crystal  case  method  remark  shortest bond from adsorbate C to surface Zr [Å]  shortest bond from adsorbate F to surface Zr [Å]  shortest bond from adsorbate C to surface O [Å]  largest change in C-F bond length on adsorption [Å]
CF2 adsorbate on a bare m-ZrO2(-111) slab  non-dissociative adsorption, θ = 0.75 nm⁻²  r2SCAN+rVV10  partly dissociated, with a bond stretched by over 18%; at best metastable, as a reacted form is lower in r2SCAN+rVV10; a bond of the surface opens  2.42  2.33  1.36  0.250